Calculated properties

With rev-vdW-DF2, we obtain for the reaction TaBr* → Ta* + Br* on Si-terminated TaSi2(10-12) precovered with 15.7 Si per nm² (1.53 nm² cell) (remark: the layer has a lower arrangement that the search missed; the barrier may be too high, as the path starts above the reactants' lowest state; the surface itself rearranges; the layer rearranges into a lower form than its reference; the layer is metastable) a breaking Ta-Br bond distance at the TS of 3.68 Å, a transition-state imaginary-mode wavenumber with immobile slab atoms, sign dropped of 23 1/cm, a net Bader charge of the adsorbate at the transition state of 0.19 e and a zero-point energy contribution to the forward activation barrier of 0.00 eV.